* orthorhombic CaZnGa2 in No. 63: DFT-PBEsol calculated bandgap energy 0.00 eV
* Mn2RhB2 in Cmmm: DFT-HSE06 average DOS within approximately ±0.2 eV of the Fermi level 0.220 states/eV per atom, spin polarization near EF 36.58 %, maximum local spin moment 3.782 μ_B
* tetragonal CdFe2SiP in No. 107: r²SCAN+rVV10 ΔHf -0.04 eV/atom
* V2Pt3Zn in P4/mmm, -1.5% uniaxial strain along [001]: DFT-HSE06 (remark: without LO-TO splitting) maximum zone-center phonon frequency (no LO-TO splitting) 316 cm^-1
* W2Mo2Se5Te3 in P3m1: DFT-HSE06 calculated bandgap energy 0.74 eV
* tetragonal ordered NbTiGe0.5Si0.5 in No. 99: r²SCAN+SOC atomic volume 16.0 Å3/atom
* monoclinic ordered Mg0.25Zn0.75Se0.25Te0.5S0.25 in No. 6: TASK direction-averaged hole mass mh (harmonic mean) 0.373 m_0
* MgScIrPt in F-43m: mBEEF ΔHf -0.94 eV/atom
* Sb4Se2S in R-3m, at 1.5 GPa: rVV10 atomic volume 27.9 Å3/atom
* trigonal CaSn2Te3 in No. 164: DFT-PBEsol direction-averaged hole mass mh (harmonic mean) 0.121 m_0, isotropic shear modulus μ (Hill approximation) 26.22 GPa, polycrystalline Young's modulus (Hill) 65.73 GPa, c11 76.97 GPa, c12 20.78 GPa
* tetragonal InBAl2Sb4 in No. 82: vdW-DF2 calculated bandgap energy 0.00 eV
* ScGa2AlN4 in P-4m2, -2% biaxial strain in the (110) plane: optB88-vdW strain energy per atom 6.658 meV per atom, average in-plane normal stress (+ tensile, − compressive) -4.450 GPa
* tetragonal InBSb2 in No. 115: WC average DOS within approximately ±0.2 eV of the Fermi level 0.136 states/eV per atom
* tetragonal Fr2RhF5 in No. 123: r²SCAN+D3(BJ) atomic volume 22.8 Å3/atom
* tetragonal YAg4Zn2 in No. 139: DFT-PBEsol atomic volume 17.6 Å3/atom
* monoclinic Cd2HfO4 in No. 12, biaxially strained by +2.25% in the (001) plane: DFT (LDA) atomic volume 13.3 Å3/atom